Computed values

At the r²SCAN level, BeSrO<sub>2</sub> [C2/c] (no spin) shows a crystal density of 4.67 g/cc and a cohesive energy (E<sub>coh</sub>) of 5.80 eV per atom. At the r²SCAN level, Re<sub>2</sub>AsO<sub>6</sub> [C2/c] shows a crystal density of 8.48 g/cc, an E<sub>hull</sub> (compound itself excluded from the hull) of 35 meV per atom, a cohesive energy (E<sub>coh</sub>) of 5.42 eV per atom and an electronic DOS g(E<sub>F</sub>) of 0.25 per eV per atom. According to r²SCAN+rVV10, Al3PS3 [R-3m] has a crystal density of 2.71 g/cc, an E<sub>hull</sub> (compound itself excluded from the hull) of 61 meV per atom and a cohesive energy (E<sub>coh</sub>) of 4.48 eV per atom. According to r²SCAN+rVV10, Rb<sub>8</sub>O<sub>2</sub>Br<sub>6</sub> [I4/mmm] has a crystal density of 3.17 g/cc, an E<sub>hull</sub> (compound itself excluded from the hull) of 20 meV per atom and a cohesive energy (E<sub>coh</sub>) of 3.09 eV per atom. According to r²SCAN, K2GeF6 [P-3m1] has a crystal density of 3.50 g/cc and a cohesive energy (E<sub>coh</sub>) of 4.21 eV per atom. As measured, it has a density of 3.32 g/cm³. According to r²SCAN+D4, YBiS3 [Pnma] has a crystal density of 5.65 g/cc and an E<sub>hull</sub> (compound itself excluded from the hull) of 6 meV per atom. According to r²SCAN+rVV10, Ba<sub>2</sub>OCl<sub>2</sub> [Ibam] has a crystal density of 4.23 g/cc, an E<sub>hull</sub> (compound itself excluded from the hull) of 0 meV per atom and a cohesive energy (E<sub>coh</sub>) of 4.98 eV per atom. According to r²SCAN, BaSi<sub>6</sub>N<sub>8</sub> [Imm2] has a crystal density of 3.86 g/cc, an E<sub>hull</sub> (compound itself excluded from the hull) of -12 meV per atom and a cohesive energy (E<sub>coh</sub>) of 5.88 eV per atom. At the r²SCAN level, Mn<sub>3</sub>SeS<sub>2</sub> [Immm] shows a crystal density of 4.70 g/cc, an E<sub>hull</sub> (compound itself excluded from the hull) of 52 meV per atom and a cohesive energy (E<sub>coh</sub>) of 4.03 eV per atom. According to r²SCAN+U+rVV10, NbCrCl<sub>6</sub> [C2] has a crystal density of 2.99 g/cc and an E<sub>hull</sub> (compound itself excluded from the hull) of 70 meV per atom. According to r²SCAN+rVV10, Rb2NbBr4F2 [C2/m] has a crystal density of 4.00 g/cc, an E<sub>hull</sub> (compound itself excluded from the hull) of -14 meV per atom and a cohesive energy (E<sub>coh</sub>) of 3.94 eV per atom. At the GGA-PBE level, NbTiO<sub>4</sub> [Cmmm] shows a crystal density of 4.99 g/cc, an E<sub>hull</sub> (compound itself excluded from the hull) of 37 meV per atom, a cohesive energy (E<sub>coh</sub>) of 6.90 eV per atom and an electronic DOS g(E<sub>F</sub>) of 0.56 per eV per atom. At the r²SCAN level, In<sub>5</sub>LiSe<sub>8</sub> [P-42m] shows a crystal density of 4.99 g/cc, an E<sub>hull</sub> (compound itself excluded from the hull) of 3 meV per atom and a cohesive energy (E<sub>coh</sub>) of 3.20 eV per atom. According to r²SCAN+U+rVV10, TiMnI<sub>2</sub>Cl<sub>2</sub> [C2/c] has a crystal density of 4.05 g/cc and an E<sub>hull</sub> (compound itself excluded from the hull) of 31 meV per atom. At the r²SCAN+rVV10 level, Cu2ErScTe4 [No. 10] shows a crystal density of 6.64 g/cc and an E<sub>hull</sub> (compound itself excluded from the hull) of 30 meV per atom. At the r²SCAN level, monocalcium aluminate (CaAl<sub>2</sub>O<sub>4</sub>) [P2<sub>1</sub>/m] shows a crystal density of 3.48 g/cc and a cohesive energy (E<sub>coh</sub>) of 6.26 eV per atom. Experiment gives CaAl2O4 (orthorhombic) a density of 2.98 g/cm³ (single crystal). According to r²SCAN, CaBe2N2 [P-3m1] has a crystal density of 3.14 g/cc and a cohesive energy (E<sub>coh</sub>) of 5.03 eV per atom. According to r²SCAN+U, NiAgRbF<sub>6</sub> [F-43m] has a crystal density of 4.54 g/cc and an E<sub>hull</sub> (compound itself excluded from the hull) of 64 meV per atom. According to r²SCAN+U, iron(II) titanate (FeTiO<sub>3</sub>) [P-31c] has a crystal density of 4.71 g/cc and an E<sub>hull</sub> (compound itself excluded from the hull) of 66 meV per atom. Experiment gives FeTiO3 (R-3) a density of 4.72 g/cm³. According to r²SCAN, RhZnF<sub>6</sub> [R-3] has a crystal density of 4.79 g/cc, an E<sub>hull</sub> (compound itself excluded from the hull) of -46 meV per atom and a cohesive energy (E<sub>coh</sub>) of 3.57 eV per atom. At the GGA-PBE level, Ga<sub>3</sub>Pt<sub>5</sub> [Cmmm] shows a crystal density of 16.07 g/cc, an E<sub>hull</sub> (compound itself excluded from the hull) of 18 meV per atom, a cohesive energy (E<sub>coh</sub>) of 4.99 eV per atom and an electronic DOS g(E<sub>F</sub>) of 0.35 per eV per atom. According to r²SCAN+rVV10, BiTlO<sub>2</sub> [Pmc2<sub>1</sub>] has a crystal density of 9.41 g/cc, an E<sub>hull</sub> (compound itself excluded from the hull) of 79 meV per atom and a cohesive energy (E<sub>coh</sub>) of 3.68 eV per atom. According to GGA-PBE, AlPtNi [P-3m1] has a crystal density of 11.52 g/cc, an E<sub>hull</sub> (compound itself excluded from the hull) of 47 meV per atom, a cohesive energy (E<sub>coh</sub>) of 5.25 eV per atom and an electronic DOS g(E<sub>F</sub>) of 0.47 per eV per atom. According to r²SCAN, iron dinitride (FeN<sub>2</sub>) [Pnnm] has a crystal density of 5.77 g/cc, an E<sub>hull</sub> (compound itself excluded from the hull) of 269 meV per atom, a cohesive energy (E<sub>coh</sub>) of 4.58 eV per atom and an electronic DOS g(E<sub>F</sub>) of 0.22 per eV per atom. At the GGA-PBE level, Pd<sub>7</sub>Mg<sub>4</sub>As<sub>6</sub> [Im-3m] shows a crystal density of 7.34 g/cc, an E<sub>hull</sub> (compound itself excluded from the hull) of -29 meV per atom, a cohesive energy (E<sub>coh</sub>) of 3.47 eV per atom and an electronic DOS g(E<sub>F</sub>) of 0.47 per eV per atom. According to r²SCAN, Os<sub>2</sub>SrSi<sub>2</sub> [I4/mmm] (no spin) has a crystal density of 9.56 g/cc, a cohesive energy (E<sub>coh</sub>) of 6.00 eV per atom and an electronic DOS g(E<sub>F</sub>) of 0.43 per eV per atom. According to r²SCAN, Hf<sub>2</sub>UN<sub>4</sub> [Cmcm] has a crystal density of 12.23 g/cc and a cohesive energy (E<sub>coh</sub>) of 7.19 eV per atom. At the r²SCAN+rVV10 level, rubidium tetrafluoroborate (RbBF<sub>4</sub>) [I-4] shows a crystal density of 3.40 g/cc and a cohesive energy (E<sub>coh</sub>) of 5.04 eV per atom. At the r²SCAN+rVV10 level, sodium yttrium bromide (Na<sub>3</sub>YBr<sub>6</sub>) [P2<sub>1</sub>/c] shows a crystal density of 3.69 g/cc, an E<sub>hull</sub> (compound itself excluded from the hull) of 7 meV per atom and a cohesive energy (E<sub>coh</sub>) of 3.59 eV per atom. According to r²SCAN+rVV10, BaFeSi2O6 [I4/mmm] has a crystal density of 4.11 g/cc, an E<sub>hull</sub> (compound itself excluded from the hull) of 36 meV per atom and a cohesive energy (E<sub>coh</sub>) of 6.22 eV per atom. According to r²SCAN+rVV10, Sn<sub>2</sub>Ru<sub>4</sub>FeTi [I4<sub>1</sub>/amd] has a crystal density of 10.39 g/cc, an E<sub>hull</sub> (compound itself excluded from the hull) of 5 meV per atom, a cohesive energy (E<sub>coh</sub>) of 5.84 eV per atom and an electronic DOS g(E<sub>F</sub>) of 0.23 per eV per atom. At the r²SCAN+U level, MoCeO<sub>3</sub> [R3c] shows a crystal density of 7.02 g/cc and an E<sub>hull</sub> (compound itself excluded from the hull) of 37 meV per atom.